Computed values

Q: What does r2SCAN ΔSCF give for a P-for-N substitution next to an interstitial Be atom in wurtzite gallium nitride (P63mc) (charge +2, atom: Be with 3 N at 1.70 Å and 6 Ga at 2.27 to 2.59 Å, part of the defect) (remark: such values missed their lab check, which had only other elements)?
A: The core-level Be 1s binding-energy shift (relative to Be on Ga's site at charge -1) is 2.96 eV.